EAM (force field) run on intermetallic TiCu (P3m1, trigonal) finished: frequency of the lowest Γ-point optical mode (negative values denote imaginary frequencies) = 55.73 cm^-1